{"formula": "aqueous-phase [Y(C2H3O2)(H2O)6]2+", "case": "dodecahedral, singlet, ligand bound by 2 carboxyl O; ligand, in any protonation state: acetate", "xc": "ωB97M-V/SMD//B3LYP-D4 with no outer waters", "Y charge in Knizia's intrinsic atomic orbital scheme [e]": 1.50, "intrinsic atomic orbital charge on the acetate ligand [e]": -0.58, "mean IAO charge of the aqua ligands [e]": 0.18, "q_IAO(most positive H) [e]": 0.437}
{"formula": "aqueous species Y(HO2)(OH)(H2O)5⁺", "case": "distorted dodecahedral, singlet, ligand bound by 1 O and 1 OH, protonated at coordinated O; ligand, in any protonation state: peroxide", "xc": "ωB97M-V/SMD//B3LYP-D4 with no outer waters", "Y charge in Knizia's intrinsic atomic orbital scheme [e]": 1.37, "q_IAO(HO2 ligand) [e]": -0.59, "mean IAO charge of the aqua ligands [e]": 0.16, "IAO charge on the hydroxide ligand [e]": -0.59, "q_IAO(most positive H) [e]": 0.432}